## B2ClBr5 [Pm]
PET-MAD-S 1.6+D3(BJ) (machine-learned potential) results
Voigt–Reuss–Hill shear modulus: 4.23 GPa
polycrystalline Young's modulus (Hill): 10.80 GPa
Poisson's ratio (Hill): 0.277

## Li3K2I5 [C2/m]
MACE-MPA-0+D3(BJ) (machine-learned potential) results
min. optical phonon freq. at Γ (imag. as negative): 33.27 1/cm